crystal	space group	case	theory	remark	result	experiment
Ga4InAlP4As2	Cm	+1% biaxial strain in the (100) plane	GFN1-xTB (tight binding)	-	elastic strain energy 1.983 meV/atom; average in-plane stress (σxx + σyy)/2 (tensile > 0) 1.369 GPa	-
MoSeTe	P-6m2	-1% biaxial strain in the (0001) plane	GW (G0W0 from PBE)	doubtful	computed lowest direct bandgap 0.965 eV	-
Sn4CuAg11	Pmm2	-	PBE	-	maximum first-shell Sn–neighbour separation r_max 3.100 angstrom	-
GaAuSTe	R3m	-	PBE	-	computed Eg 0.00 eV	-
NiPd2Co	Pmm2	-	EAM (force field)	without LO-TO splitting	maximum zone-center phonon frequency (no LO-TO splitting) 256 cm^-1	-
Ni2Pd2SiGe3	Pm	+3% biaxial strain in the (001) plane	PBEsol	-	maximum first-shell Pd–neighbour separation r_max 3.054 angstrom; relative change in the (001) interplanar spacing -3.612 %	-
Al2PAs	R3m	-	PBEsol	-	min. optical phonon freq. at Γ (imag. as negative) 85.19 cm^-1; relative permittivity εr (electronic contribution, averaged over directions) 8.897	-
Rb5Fe2CrO6	I-42d	-	r2SCAN	-	magnetic moment 0.36 μB per atom	-
VSeTe	P-6m2	-3.6% biaxial strain in the (0001) plane, other dimensions held	LDA	-	near-Fermi-level density of states (DOS, window half-width ≈ 0.2 eV) 1.008 states/eV per atom; spin polarization P close to the Fermi level -6.85 %; max. atomic spin moment ms 0.547 μB	-
TiHfI8	P2	+0.5% uniaxial strain along [010]	PBE+D3(BJ)	-	volume per atom 38.2 A^3/atom	-
MgCu2SnS4	I-4	-	PBE	-	volume per atom 21.2 A^3/atom	-
In2Al2PBi3	Pmm2	+0.75% shear strain between [001] and [100]	PET-MAD-S 1.6 (machine-learned potential)	-	elastic strain energy 0.125 meV/atom; shearing stress 0.191 GPa	-
TiCu	P-6m2	-1.6% biaxial strain in the (0001) plane	PBEsol	-	lattice constant a 2.613 angstrom; c lattice constant 4.571 angstrom; density 6.847 g cm⁻³; average nearest-neighbor distance 2.613 angstrom; shortest Cu–neighbor distance in the first coordination shell 2.613 angstrom; maximum first-shell Cu–neighbour separation r_max 2.738 angstrom	unstrained TiCu (amorphous): density = 6.25 g/cm³
Zn3SSeTe	P3m1	+3% biaxial strain in the (11-20) plane	PBE	-	elastic strain energy 12.82 meV/atom; average in-plane stress (σxx + σyy)/2 (tensile > 0) 2.885 GPa	-
NbMo3S6Se2	P3m1	-	LDA	-	volume per atom 17.8 A^3/atom	-
rock-salt niobium carbide	-	on the lattice of NbN	PBEsol	-	elastic stiffness coefficient c44 180.6 GPa; ν_VRH 0.245; polycrystalline longitudinal elastic wave velocity vl 9.249 km s⁻¹; transverse sound velocity vt of the polycrystalline aggregate 5.374 km s⁻¹; Debye temperature from elastic constants 810.9 K	unstrained NbC (Fm-3m): Poisson's ratio = 0.229, Debye temperature = 761 K (calorimetric, per gram-atom basis, average or preferred value, low-temperature heat capacity); unstrained NbC (rock salt, Fm-3m): C44 = 150 GPa (single crystal)